DFT results

According to DFT-PBEsol, Sb substituting for Si at the coincidence interface of C54 TiSi2(001) with bcc Ta(110) (one solute atom per 1.18 nm², matched at 6:15 surface cells, rotated by 10.7°, Ta strained by 1.6% and 0.2%, with a the shortest axis and c the longest) (remark: not checked against measurements; an idealized interface, with no sites tried inside the Ta) has a min E_seg vs. substitutional solute in bulk TiSi2 (E_seg < 0: segregation favored) of -0.64 eV.

According to DFT-r2SCAN, Mg substituting for Si at the (113) twin boundary in C54 TiSi2 (substituting for Si 1.8 Å from the boundary plane, one solute atom per 0.72 nm², with a the shortest axis and c the longest) (remark: not checked against measurements) has an energy change on moving the solute from a substitutional site in bulk TiSi2 to the segregation site of -0.67 eV.

At the DFT-r2SCAN level, W substituting for Ti at the coincidence interface of C54 TiSi2(001) with Si-terminated 3C-SiC(111) (substituting for Ti 1.2 Å from the interface plane, one solute atom per 0.59 nm², matched at 3:7 surface cells, rotated by 10.7°, SiC strained by 1.6% and 1%, with a the shortest axis and c the longest) (remark: not checked against measurements; an idealized interface, with no sites tried inside the SiC) shows an energy change on moving the solute from a substitutional site in bulk TiSi2 to the segregation site of 0.17 eV.